Compound  Symmetry  Functional  Result
BiCd2VO6  Cmc21  r2SCAN+rVV10  magnetic moment per atom 0.00 μ_B/atom
Ca(OH)2·H2O  Cm  r2SCAN+rVV10  average volume per atom 9.1 A^3/atom